{"formula": "RbK2Gd(AsO4)2", "sg": "P-3m1", "xc": "r2SCAN", "main component V_zz of the EFG tensor at As [×10²¹ V/m²]": -8.63, "arsenic electric field gradient (EFG) asymmetry parameter": 0.00, "abs(C_Q) for As [MHz]": 64.9, "maximum arsenic nuclear quadrupole resonance (NQR) frequency [MHz]": 32.5}
{"formula": "CaWO4", "sg": "P21/c", "xc": "r2SCAN", "main component V_zz of the EFG tensor at Ca [×10²¹ V/m²]": 5.78, "calcium electric field gradient (EFG) asymmetry parameter": 0.59, "abs(C_Q) for Ca [MHz]": 5.70, "maximum calcium nuclear quadrupole resonance (NQR) frequency [MHz]": 1.18, "main component V_zz of the EFG tensor at W [×10²¹ V/m²]": -56.8, "tungsten electric field gradient (EFG) asymmetry parameter": 0.28}
{"formula": "CuPt4Se8", "sg": "F-43m", "xc": "r2SCAN", "main component V_zz of the EFG tensor at Cu [×10²¹ V/m²]": 0.00}
{"formula": "CaAu5Zn2", "sg": "Immm", "xc": "r2SCAN", "main component V_zz of the EFG tensor at Ca [×10²¹ V/m²]": -1.66, "calcium electric field gradient (EFG) asymmetry parameter": 0.94, "abs(C_Q) for Ca [MHz]": 1.64, "maximum calcium nuclear quadrupole resonance (NQR) frequency [MHz]": 0.318, "main component V_zz of the EFG tensor at Zn [×10²¹ V/m²]": 5.55, "zinc electric field gradient (EFG) asymmetry parameter": 0.28}
{"formula": "Ra2ZnN2", "sg": "I4/mmm", "xc": "r2SCAN", "main component V_zz of the EFG tensor at N [×10²¹ V/m²]": 2.29, "nitrogen electric field gradient (EFG) asymmetry parameter": 0.00, "abs(C_Q) for N [MHz]": 1.13, "maximum nitrogen nuclear quadrupole resonance (NQR) frequency [MHz]": 0.849}
{"formula": "Y8InSn5", "sg": "I-4", "xc": "r2SCAN", "main component V_zz of the EFG tensor at In [×10²¹ V/m²]": 2.75, "indium electric field gradient (EFG) asymmetry parameter": 0.00, "abs(C_Q) for In [MHz]": 51.4, "maximum indium nuclear quadrupole resonance (NQR) frequency [MHz]": 8.56}
{"formula": "Ag2CuTeS4", "sg": "I-4", "xc": "r2SCAN", "main component V_zz of the EFG tensor at Cu [×10²¹ V/m²]": -2.41, "copper electric field gradient (EFG) asymmetry parameter": 0.00, "abs(C_Q) for Cu [MHz]": 12.8, "maximum copper nuclear quadrupole resonance (NQR) frequency [MHz]": 6.42, "main component V_zz of the EFG tensor at Te [×10²¹ V/m²]": 2.76, "tellurium electric field gradient (EFG) asymmetry parameter": 0.00}
{"formula": "Ba2Pd4AuBi3", "sg": "P-4m2", "xc": "r2SCAN+rVV10", "main component V_zz of the EFG tensor at Ba [×10²¹ V/m²]": -1.69, "barium electric field gradient (EFG) asymmetry parameter": 0.24, "abs(C_Q) for Ba [MHz]": 9.64, "maximum barium nuclear quadrupole resonance (NQR) frequency [MHz]": 4.87}
{"formula": "MgZnSe2", "sg": "P-4m2", "xc": "r2SCAN+rVV10", "main component V_zz of the EFG tensor at Mg [×10²¹ V/m²]": -0.34, "magnesium electric field gradient (EFG) asymmetry parameter": 0.00, "abs(C_Q) for Mg [MHz]": 1.62, "maximum magnesium nuclear quadrupole resonance (NQR) frequency [MHz]": 0.486, "main component V_zz of the EFG tensor at Zn [×10²¹ V/m²]": 0.72, "zinc electric field gradient (EFG) asymmetry parameter": 0.00}
{"formula": "Ge2SbTe4", "sg": "C2/m", "xc": "r2SCAN+rVV10", "main component V_zz of the EFG tensor at Ge [×10²¹ V/m²]": 1.01, "germanium electric field gradient (EFG) asymmetry parameter": 0.71, "abs(C_Q) for Ge [MHz]": 4.76, "maximum germanium nuclear quadrupole resonance (NQR) frequency [MHz]": 0.760, "main component V_zz of the EFG tensor at Sb [×10²¹ V/m²]": 5.24, "antimony electric field gradient (EFG) asymmetry parameter": 0.82}
{"formula": "Zr3CoAs2", "sg": "Pnma", "xc": "r2SCAN", "main component V_zz of the EFG tensor at Co [×10²¹ V/m²]": -2.61, "cobalt electric field gradient (EFG) asymmetry parameter": 0.78, "abs(C_Q) for Co [MHz]": 26.5, "maximum cobalt nuclear quadrupole resonance (NQR) frequency [MHz]": 5.32}
{"formula": "CrTiO3(OH)", "sg": "Pmc21", "xc": "r2SCAN+U", "main component V_zz of the EFG tensor at Cr [×10²¹ V/m²]": -1.56, "chromium electric field gradient (EFG) asymmetry parameter": 0.13, "abs(C_Q) for Cr [MHz]": 5.66, "maximum chromium nuclear quadrupole resonance (NQR) frequency [MHz]": 2.84, "main component V_zz of the EFG tensor at Ti [×10²¹ V/m²]": -2.64, "titanium electric field gradient (EFG) asymmetry parameter": 0.81}